Computed values

- monoclinic CdAsP in C2, monoclinic: PET-MAD-S 1.6 (machine-learned potential) enthalpy of formation -0.1 eV per atom